Calculated properties

crystal & system & method & shortest O-H···Cl hydrogen bond length, from surface H to acceptor Cl [Å] & largest Δr(Si–Cl) upon adsorption [Å] \\
\hline
SiMe3Cl adsorbed on α-cristobalite SiO2(101) with 4.9 single silanols per nm² & adsorbed without dissociation, 0.61/nm² & r2SCAN+rVV10 & 2.29 & 0.051 \\